Within r2SCAN, AlV3O6(12-32) (space group R-3) is found to have a surface energy of 1.42 J m⁻². Within r2SCAN, the (10-11) surface of Rh2PtSn (space group R-3m) is found to have a surface energy of 1.40 J m⁻². CuMgHgAlTe4(102) (space group I-4) was studied in r2SCAN, where its surface energy equals 0.33 J m⁻². Within r2SCAN, Rb2Sn2O3(10-17) (space group R-3m) is found to have a surface energy of 0.42 J m⁻². Within r2SCAN, the (100) surface of Fe3PtB (space group Pm-3m) is found to have a surface energy of 1.24 J m⁻². Within r2SCAN, the (12-2) surface of Mg15BeSnSi15As24P8 (space group P1) is found to have a surface energy of 0.76 J m⁻². LaSe2(112) (space group P2_1/c) was studied in r²SCAN+rVV10, where its surface energy equals 0.75 J m⁻². Within r2SCAN, the (0001) surface of LaZr3C2N2 (space group R-3m) (another cut) is found to have a surface energy of 3.00 J m⁻². Within PBEsol, Cu4S3(10-10) (space group P6_3/m) is found to have a surface energy of 0.38 J m⁻². The (131) surface of Ba3Bi2O (space group Cmcm) was studied in r²SCAN+rVV10, where its surface energy equals 0.54 J m⁻². The (0001) surface of Mg8InBi6 (space group R-3) was studied in r²SCAN+rVV10, where its surface energy equals 0.40 J m⁻². The (001) surface of Sr3LaAl2Ta2O12 (space group P-4m2) was studied in r2SCAN, where its surface energy equals 1.30 J m⁻². Ta2Co2GaSb(011) (space group Pmc2_1) was studied in r²SCAN+rVV10, where its surface energy equals 1.86 J m⁻². Within r2SCAN, Ta2Co2GeSi(100) (space group P-4m2) (spin polarisation off) (remark: may be polar) is found to have a surface energy of 2.93 J m⁻². Hf3CoIrCuInSb2(110) (space group Pm) was studied in r2SCAN, where its surface energy equals 1.01 J m⁻². The (211) surface of Rh5Bi8 (space group C2/m) was studied in r²SCAN+rVV10, where its surface energy equals 0.85 J m⁻². SrHf2(CN2)5(110) (space group Pmmm) was studied in r2SCAN, where its surface energy equals 0.32 J m⁻². AlTaN2(0001) (space group P6_3/mmc) was studied in r2SCAN, where its surface energy equals 3.10 J m⁻². GeSi3O8(22-1) (space group Cc) was studied in r2SCAN (remark: perhaps lowered by a distortion), where its surface energy equals 1.78 J m⁻². The (0001) surface of GaAsSe3 (space group P3m1) was studied in r²SCAN+rVV10, where its surface energy equals 0.13 J m⁻². Co3AlO6(10-14) (space group R3) (spin polarisation off) was studied in r2SCAN (remark: may be polar), where its surface energy equals 2.69 J m⁻². Ti2NbAl(112) (space group I4/mmm) was studied in r2SCAN, where its surface energy equals 2.01 J m⁻². The (20-21) surface of YAgO2 (space group P63/mmc) was studied in r2SCAN (remark: may be polar), where its surface energy equals 1.04 J m⁻². SmCuPb(10-12) (space group P6_3mc) (terminated at a different atomic plane) was studied in r2SCAN, where its surface energy equals 1.09 J m⁻².